Simulation summary

* (001)-oriented aluminum tantalate surface in P2/c, film 4.9 angstroms in thickness: PBEsol EA 4.12 eV
* Pd2GeSi in Pmn21, (100) surface, 5.2 Å film: PBEsol E_vac − E_F 4.54 eV
* ZrNiSi2 in Pmn21, (100) surface, 7.7 Å film: PBE (remark: doubtful: it includes the strain energy of another functional's geometry) specific surface energy 1.30 J/m2
* Fe5Co4Ni in P4/mmm, (110) surface, 7.9 Å film: PBEsol ⟨d_NN⟩ 2.379 Å, slab thickness between the outermost nuclei 6.186 Å, minimum atomic pair distance r_min 2.332 Å